First-principles data

PBEsol run on Sn₂Si₂CGe₃ in Amm2, #38, pressure: 8 GPa finished: DOS within ~0.2 eV of EF = 0.175 states/eV per atom
r2SCAN run on AgTi₂ZrN in P4/mmm, #123 finished: DOS within ~0.2 eV of EF = 0.791 states/eV per atom
HSE06 run on ordered Zr₀.₅Ti₀.₅RuN₂ in Pmmm, #47 finished: DOS within ~0.2 eV of EF = 0.235 states/eV per atom, spin polarization near the Fermi level = -47.38 %, maximum atom-resolved spin moment = 0.262 μ_B
AM05 run on Ni₅Ta in Cmmm, #65 finished: DOS within ~0.2 eV of EF = 0.797 states/eV per atom
SCAN run on Mo₃V₄Ti in P4/mmm, #123 finished: DOS within ~0.2 eV of EF = 1.238 states/eV per atom
PBEsol run on PtTa in Pmma, #51, under uniaxial strain of -1% in the [001] direction finished: DOS within ~0.2 eV of EF = 0.796 states/eV per atom, mean Fermi velocity ⟨vF⟩ = 3.981 10⁵ m/s, total energy per atom referenced to zero strain = 1.829 meV atom⁻¹, uniaxial tensile stress (negative in compression) = -3.665 GPa
PBEsol run on ZnBaSi₃ in I4̄m2, #119, in the unit cell of BaZnAl₃ finished: DOS within ~0.2 eV of EF = 0.399 states/eV per atom, isotropically averaged Drude plasma energy = 4.407 eV, ħω_p,ab = 4.762 eV, c-axis Drude plasma frequency = 3.592 eV, ⟨ρλ⟩ (orientational average) = 18.04 10⁻¹⁶ Ω m², in-plane ρλ product = 16.32 10⁻¹⁶ Ω m²
HSE06 run on Sr3ZnO in Pm-3m, on the lattice of Ca3ZnO finished: DOS within ~0.2 eV of EF = 0.738 states/eV per atom